Calculated properties

1. Mn3Pd2Pt (P4/mmm): DFT-PBE atomic volume 14.6 Å³ per atom